DFT results

Crystal	Space group	Case	Functional	Remark	Result
cubic ZrN	Fm$\bar{3}$m, #225	oxygen trapped by the zirconium vacancy, O next to 3 Zr and 4 N	r2SCAN	-	QTAIM atomic charge q(O) -1.14 e; QTAIM atomic basin volume of O 10.2 Å^3
Si$_{0.5}$Ge$_{0.5}$(100) with Si–OH and Ge–H on every dimer, alternating sides along the dimer row	-	surface O atom (bonded to H, and to Si of the adsorbate; donating an H bond to O; 0.2 Å above the adsorbate-free surface's top heavy atom) beside reacted SiHMe3 (split into C3H10OSi (with OH from the slab, with no bond to the surface) and H (on Si)), coverage 0.82 per nm²	r²SCAN on r²SCAN+rVV10 geometries	one random arrangement of the alloy; other products may be lower	ground-state q$_{Bader}$(O) -1.52 e; Bader atomic charge q(O) in the core-hole final state, hole charge counted -1.06 e
(0001)-oriented α-Al$_2$O$_3$ with its surface hydroxylated to 15.3 bridging OH per nm²	-	O atom (in a molecule with no bond to the surface; bonded to H and C; accepting 2 H bonds from O, donating an H bond to O) of intact adsorbed BuOH, coverage 0.73 per nm²	r²SCAN on r²SCAN+rVV10 geometries	-	ground-state q$_{Bader}$(O) -1.24 e; Bader atomic charge q(O) in the core-hole final state, hole charge counted -0.74 e; Bader electrons gained by the adsorbate upon core-hole creation (overestimates the charge transfer) 0.12
pristine Ir(111)	-	O atom (bonded to C and Ti) of intact adsorbed Ti(OiPr)4, coverage 0.63 per nm²	r²SCAN on r²SCAN+rVV10 geometries	-	ground-state q$_{Bader}$(O) -1.14 e
hydroxylated hexagonal La2O3(0001), with 10.0 OH per nm²	-	surface O atom (bonded to 5 La; 3.4 Å below the adsorbate-free surface's top heavy atom) beside the adsorbed product of the step O-H* + O-AlMe2* → (O)2AlMe* + CH4 (earlier: AlMe3 monomer binds at O-H and loses Me as CH4), coverage 0.83 per nm²	r²SCAN on r²SCAN+rVV10 geometries	one of several forms of this termination; the surface is metastable, as it has a lower form; the product may have lower forms; a little less sure, as it converged slowly	Bader atomic charge q(O) in the core-hole final state, hole charge counted -0.85 e
orthorhombic Hf$_{0.5}$Zr$_{0.5}$O$_2$ capacitor with TiN(111) electrodes and an excess of 5.6 oxygen atoms per nm²	-	added O atom (bonded to 6 Ti at 2.22 to 2.25 Å; 3.5 Å into the electrode from the electrode's outer plane that the polarization points towards) at O on N's site (3.5 Å into the electrode from the electrode's outer plane that the polarization points towards) in a stack	r2SCAN	one small model of the interface; the oxide has a head-to-head domain wall	q$_{Bader}$(O) in the ground state -1.45 e
ordered Hf$_{0.5}$Zr$_{0.5}$O$_2$	Pc, #7	complex formed by a carbon atom occupying an oxygen lattice site and a tantalum atom occupying a hafnium lattice site (C$_\text{O}$–Ta$_\text{Hf}$), polar orthorhombic phase, Hf and Zr in alternate (001) planes, charge +3, on the O site with 2 Hf at 2.04 to 2.13 Å and 1 Zr at 2.17 Å, atom: O with 1 C at 1.51 Å, 1 Ta at 2.05 Å, 1 Zr at 2.35 Å and 1 Hf at 2.65 Å, 1.5 Å from the defect	r2SCAN	-	O Bader charge q (ground state) -1.16 e; defect-induced change in the Bader charge on oxygen 0.16 e
InGaZnO$_4$ (amorphous, 6.9 surface OH per nm²)	-	surface O atom (bonded to H and In, and to Ga of the adsorbate; donating an H bond to O; 0.3 Å above the adsorbate-free surface's top heavy atom) beside the adsorbed product of the step O-GaEt2* + H2O → O-GaEt(OH)* + C2H6 (earlier: GaEt3 binds at O-H and loses Et as C2H6), coverage 0.86 per nm²	r²SCAN on r²SCAN+rVV10 geometries	one small patch, and a learned potential made the glass; the surface is metastable, as it has a lower form; the product may have lower forms	ground-state q$_{Bader}$(O) -1.32 e; Bader atomic charge q(O) in the core-hole final state, hole charge counted -0.81 e
hydroxylated monoclinic HfO2(-111), with 2.3 terminal OH and 2.3 bridging OH per nm²	-	surface O atom (bonded to 2 Hf, and to Ga of the adsorbate; 0.7 Å below the adsorbate-free surface's top heavy atom) beside the adsorbed product of the step O-GaEt2* + H2O → O-GaEt(OH)* + C2H6 (earlier: GaEt3 binds at O-H and loses Et as C2H6), coverage 0.76 per nm²	r²SCAN on r²SCAN+rVV10 geometries	the product may have lower forms	ground-state q$_{Bader}$(O) -1.29 e; Bader atomic charge q(O) in the core-hole final state, hole charge counted -0.77 e
Si	Fd-3m	O on Si's site at the extrinsic stacking fault on (111), charge 0	r²SCAN (VASP)	-	oxygen Bader net charge at the nearest site to the fault plane -1.7 e; closest oxygen–silicon contact at the position nearest the plane of the fault 1.690 Å; off-center displacement of O at the site closest to the fault plane 1.01 Å; net atomic charge of O from Bader analysis, far from the fault -1.7 e; shortest O–Si bond length far from the fault 1.688 Å; off-site shift Δr(O) at a site remote from the fault 1.05 Å
beta-Ga$_2$O$_3$	-	complex formed by a lithium atom occupying a gallium lattice site and a sulfur atom occupying an oxygen lattice site (Li$_\text{Ga}$–S$_\text{O}$), charge 0, on the Ga site with 4 O at 1.84 to 1.87 Å and the O site with 3 Ga at 1.84 to 1.94 Å	r2SCAN	-	Bader charge of one O atom 1.3 Å from the defect center -1.16 e; Bader charge of one O atom 2.0 Å from the defect center -1.32 e; Bader charge of one O atom 2.1 Å from the defect center -1.31 e; Bader charge of one Ga atom 2.9 Å from the defect center 1.91 e; Bader charge of one Ga atom 3.0 Å from the defect center 1.91 e; Bader charge of one Ga atom 3.3 Å from the defect center 1.90 e
ZrO$_2$($\bar{1}$11) (monoclinic, hydroxylated, bridging OH at 4.5 nm⁻²)	-	surface O atom (bonded to 3 Zr, and to Si of the adsorbate; 1.1 Å below the adsorbate-free surface's top heavy atom) beside intact adsorbed SiH2(NEt2)2, coverage 0.75 per nm²	r²SCAN on r²SCAN+rVV10 geometries	a bond of the surface opens	ground-state q$_{Bader}$(O) -1.51 e; Bader atomic charge q(O) in the core-hole final state, hole charge counted -0.92 e